First-principles data

rev-vdW-DF2//r²SCAN+rVV10 gives the reaction Hf(PMe3)* + PMe3(g) → Hf(PMe3)2* at a top Hf atom (originally bonded to 6 F) on HfF4(100) (1.52 nm² cell) (remark: not checked against measurements; a state may be metastable) a ligand uptake energy (negative = exothermic) of -0.15 eV.

LC-ωPBE-D3(BJ)/SMD//B3LYP-D4 gives the aqueous cleavage of the Si-O bond of Si(OH)-O at a bridgehead of the cage Si(OSiH2O)3SiH (a cluster model of SiO2) by H3PO4 (3 further explicit waters, etchant at 1 mol/L, associative path) (remark: this method missed its lab check; the change with temperature is unreliable) a decadic logarithm of the Eyring–Polanyi rate per bond in s⁻¹ at 80 °C with etchant at 1 mol dm⁻³ of 1.1 and a decadic logarithm of the Eyring–Polanyi rate per bond in s⁻¹ at 160 °C with etchant at 1 mol dm⁻³ of 1.0.

PBEsol predicts that H on O's site in a stack of amorphous Al2O3 between TiN(001) electrodes with 5.2 more O per nm² (1.8 Å from the electrode's outer plane at interface 1, at a site bonded to 2 Al + 1 Ti, 8.6×10¹³ per cm²) (remark: one site in one model; not checked against measurements) has a defect formation energy, EF set by the metal electrode, μ from the total energies of the H₂ and O₂ molecules of 4.37 eV.

B2GP-PLYP-D3(BJ)//ωB97X-D3(BJ) predicts that the gas-phase dissociation AcOtBu → OtBu + CH3CO (parent molecule: tert-butyl acetate) (remark: not checked against measurements) has a bond strength (BDE, 0 K) of 4.17 eV.

r2SCAN gives an O atom (bonded to 1 In, 1 Ga and 2 Zn; 3.24 Å from the defect) at an O vacancy holding one H (charge +1; as H on metal; the missing O was bonded to 1 Ga and 2 Zn; nearest metals Ga at 1.8 Å, Zn at 2.0 Å, Zn at 2.5 Å, Zn at 3.5 Å and Zn at 3.7 Å) in amorphous 1:1:2 indium-gallium-zinc oxide (remark: such values missed their lab check; a learned potential made the glass) a ¹⁷O QCC (C_Q) of 3.69 MHz and an asymmetry parameter η of the electric field gradient tensor of 0.79.

detailed balance with unit sticking on optB88-vdW//rev-vdW-DF2 gives W((CH3)3CN)2(N(CH3)2)2 adsorbed on Si-terminated tetragonal WSi2(112) (remark: the same calculation in rev-vdW-DF2 missed its lab check on binding energies) a log10 of the thermal desorption rate constant k_des in s⁻¹ at 200 °C of -6.3, a log10 of the thermal desorption rate constant k_des in s⁻¹ at 300 °C of -1.2 and a log10 of the thermal desorption rate constant k_des in s⁻¹ at 400 °C of 2.4.

r2SCAN gives cubic wolfram in Im-3m, cubic (under a constant hydrostatic tension of 2 GPa, in shear on (112) along [-1-11], other stresses relaxed, stress and strain counted from the hydrostatic state) a shear-induced dilatation at 19.2% shear strain of 1.3 % and a shear-induced dilatation at 21% shear strain of 1.5 %.

r2SCAN predicts that an O atom (neighbours Zn at 1.93 Å (which has 4 O), Zn at 2.03 Å (4 O), Zn at 2.11 Å (4 O), In at 2.15 Å (5 O); 2.37 Å from the defect) at an O vacancy holding one H (charge -1; as H on metal; the missing O was bonded to 1 In and 3 Zn; nearest metals Zn at 1.5 Å, Zn at 2.0 Å, Zn at 2.1 Å, In at 2.1 Å and In at 3.5 Å) in a-InZnO (In:Zn = 1:3) (remark: not checked against measurements; a learned potential made the glass; it may ionize in a larger cell; metals trap two of the electrons, and in HSE06 such forms are almost never as stable as charge +1; without the cell's charged background, about 0.2 eV higher per unit of positive charge; with the core hole its sign may differ) has an initial-state O 1s core-level binding energy shift relative to the O average in the defect-free film of -0.23 eV and a change in the atom's initial-state O 1s binding energy on introducing the defect of -0.35 eV.

HSE06 predicts that interstitial Re in diamond cubic Si in Fd-3m (charge 0, spin 1/2, about D2 symmetry, nucleus: Si with 4 Si at 2.35 to 2.36 Å, 4.5 Å from the atom with the most spin, mean of 4 alike, the higher in isotropic coupling's size of 2 such) (remark: sensitive to the k-mesh; the isotropic part lacks core polarization) has an isotropic ²⁹Si hyperfine parameter A_iso of -23.9 MHz and an anisotropic ²⁹Si hyperfine constant b (A∥ = a + 2b) of -0.70 MHz.

HSE06 predicts that a Si dangling bond (backed by three Si, a model of the Pb1 centre) with added H near the interface of nitrided SiO₂/Si(001) (0.6 Å into the Si from interface 2) (remark: one site in one model) has a total spin moment in charge state 0 of 0.00 Bohr magnetons.

PBE0-D3(BJ)//ωB97X-D3(BJ) predicts that the gas-phase dissociation Ni(OH)(Me-amd) → Ni(OH) + Me-amd (Me-amd: N,N'-dimethylacetamidinato) (remark: not checked against measurements) has a bond strength (BDE, 0 K) of 3.65 eV.

detailed balance with unit sticking on r²SCAN+rVV10//rev-vdW-DF2 predicts that Ni(CH2CHCH2)Cp adsorbed on Ni(111) (remark: the same calculation in rev-vdW-DF2 missed its lab check on binding energies) has a log10 of the thermal desorption rate constant k_des in s⁻¹ at 200 °C of 4.4, a log10 of the thermal desorption rate constant k_des in s⁻¹ at 300 °C of 6.5 and a log10 of the thermal desorption rate constant k_des in s⁻¹ at 400 °C of 8.0.